First-principles data

In4Ga2P3Sb2As (Cm) by PBE+rVV10L (remark: doubtful: it includes the strain energy of another functional's geometry) -> enthalpy of mixing ΔH_mix from the Cm end members In4Ga2P3Sb3 and In4Ga2P3As3 8.380 meV atom⁻¹
In4Ga2P3SbAs2 (Cm) by PBEsol+D3(BJ) (remark: doubtful: it includes the strain energy of another functional's geometry) -> enthalpy of mixing ΔH_mix from the Cm end members In4Ga2P3Sb3 and In4Ga2P3As3 10.58 meV atom⁻¹